Calculated properties

Calculations on a S-for-O substitution (site 1 of 2) in MnCr2O4 (space group I41md) (substituted fraction x = 1/16) with DFT (PBEsol) (remark: doubtful) yield a substitution energy of 3.04 eV.

With rev-vdW-DF2, we obtain for Bi substituting for Te in Hf2S2SeTe (space group P3m1) (1 in 4) (remark: doubtful: it includes the strain energy of another functional's geometry) a substitution energy of 1.56 eV.

With DFT (PBE), we obtain for a N-for-O substitution (next to 1 Zr) in Pb2ZrTiO6 (space group Pm) (substituted fraction x = 1/18) a substitution energy of 5.03 eV.

Calculations on an Al-for-Co substitution (site 2 of 2) in Co3Ni2Si10 (space group C2/m) (substituted fraction x = 1/6) with PET-OMat-S (machine-learned potential) yield a substitution energy of 3.17 eV.

Calculations on a Ba-for-K substitution in KMgP (space group Cmme) (biaxially strained by -4.5% in the ordered crystal's own (110) plane, 1 out of 8) with DFT (PBEsol) yield a substitution energy of 0.32 eV.

Calculations on a Sb-for-Cu substitution in CuZnS2 (space group P3m1) (doped at 1 in 9, biaxially strained by +2% in the (0001) plane) with DFT (PBE) (remark: doubtful: it includes the strain energy of another functional's geometry) yield a substitution energy of -0.37 eV.

With DFT (r2SCAN), we obtain for a Zn-for-Mg substitution (site 3 of 3) in LiMg7 (space group P-6m2) (doped at 1 in 21, biaxially strained by +0.5% in the (0001) plane) a substitution energy of 0.09 eV.

With PET-OMat-S (machine-learned potential), we obtain for Br substituting for I in KI (space group Pm-3m) (1 in 16) a substitution energy of -0.47 eV.